Computed values

H-decorated Zn_In defect in the near-interface region of a-Al₂O₃ on bixbyite In₂O₃(001), in bixbyite In₂O₃, 3.9 Å from interface 1 by HISS (remark: one site in one model; the same calculation in HSE06 missed its lab check) -> E(+2/0) − E_V in bixbyite In₂O₃ 1.00 eV